Computed values

DFT-PBEsol gives trigonal intermetallic SrMgIn2Zn2 (P-3m1, no. 164) a wavenumber of the lowest-lying optical phonon at the Brillouin zone centre (negative if imaginary) of 44.39 cm⁻¹.
MACE-MPA-0 (machine-learned potential) predicts that tetragonal YBiO4 (yttrium bismuth oxide) (I4_1/amd, no. 141) (remark: without LO-TO splitting) has a maximum zone-center phonon frequency (no LO-TO splitting) of 600 cm⁻¹.
PET-MAD-S 1.6 (machine-learned potential) gives monoclinic Mg4CdZnO6 (magnesium cadmium zinc oxide) (P2/m, no. 10) a wavenumber of the lowest-lying optical phonon at the Brillouin zone centre (negative if imaginary) of 117.8 cm⁻¹, an orientation-averaged phonon thermal conductivity at room temperature of 4.801 W/(m·K) and a directionally averaged lattice thermal conductivity at room temperature without isotope scattering of 4.863 W/(m·K).
DFT-PBEsol gives TaTiMo10 (P-1) a V/N of 15 Å^3/atom.